{"compound": "C15 HfZn2", "method": "SevenNet-l3i5 (machine-learned potential)", "wavenumber of the lowest-lying optical phonon at the Brillouin zone centre (negative if imaginary) [cm^-1]": 85.94}
{"compound": "Ti6ZnSn", "space_group": "P-6m2, no. 187", "system": "ε_biax = -0.5% in the (11-20) plane", "method": "PBEsol", "length of lattice vector a [Å]": 5.703, "unit-cell parameter c [Å]": 4.647, "mass density [g cm⁻³]": 5.949, "avg. NN distance rNN [Å]": 2.843, "shortest center-to-vertex distance in the Ti coordination polyhedron [Å]": 2.837, "longest Ti–neighbour distance in the first coordination sphere [Å]": 2.904}
{"compound": "ScGaO3", "space_group": "P63cm", "method": "SevenNet-l3i5 (machine-learned potential)", "G_VRH [GPa]": 77.35, "aggregate Young's modulus Y (VRH) [GPa]": 202.4, "elastic tensor component C11 [GPa]": 254.5, "elastic tensor component C12 [GPa]": 131.1, "elastic tensor component C13 [GPa]": 134.4, "elastic tensor component C33 [GPa]": 276.3}
{"compound": "TiCoCuSb", "space_group": "I41/amd, no. 141", "method": "PBE", "net spin moment [μB/atom]": 0.3}
{"compound": "VPtSSe3", "space_group": "P3m1, no. 156", "method": "r²SCAN+D3(BJ)-ATM", "electronic density of states near the Fermi level (within about 0.2 eV) [states/eV per atom]": 0.452, "degree of spin polarisation around EF [%]": 75.10, "max. atomic spin moment ms [μB]": 1.460}
{"compound": "AgTaO3", "space_group": "Pm-3m", "system": "on the lattice of KTaO3", "method": "PBE", "electron effective mass m* [m₀]": 0.34}
{"compound": "Ni4GeSi3", "space_group": "Pm, no. 6", "method": "PET-OMat-S (machine-learned potential)", "wavenumber of the lowest-lying optical phonon at the Brillouin zone centre (negative if imaginary) [cm^-1]": 137.7}
{"compound": "B2 CoFe", "space_group": "Pm-3m", "system": "+2% biaxial strain in the (001) plane", "method": "PBE", "wavenumber of the lowest-lying optical phonon at the Brillouin zone centre (negative if imaginary) [cm^-1]": 231.3}